Calculated properties

beta-lithium nitride (space group P6_3/mmc, hexagonal), under +4.5% shear between [11-20] and [1-100]
functional: DFT (LDA)
electron effective mass: 0.32 m₀